DFT results

formula, symmetry, case, method, remark, ρ(300 K) [uOhm cm]
Ti6PdAs2, P-62m, -, PBEsol, -, 55.9
Hf2MoCu, P4/mmm, -, r2SCAN, -, 26.2
RuPt2Li, P4/mmm, constrained to the RuPt2Au lattice, r2SCAN, -, 17.0
Ca2Ag3, Immm, -, r2SCAN, -, 9.9
Sr2Ag2SiGe, P4mm, -, PBEsol, -, 37.4
V2PdN, P6_3/mmc, constrained to the Ti2PdN lattice, r2SCAN, -, 28.4
NiCuZnAl, P4mm, constrained to the PdCuZnAl lattice, PBEsol, -, 9.4
CaYGe2, Amm2, -, r2SCAN, -, 50.2
HfNi2P2, P-3m1, -, PBEsol, -, 20.2
Hf3TaN4, Pmm2, -, r2SCAN, -, 24.8
ZrIrP, P-62m, -, PBEsol, doubtful, 393.3
Zr4InB2Se, P-6m2, -, r2SCAN, -, 46.7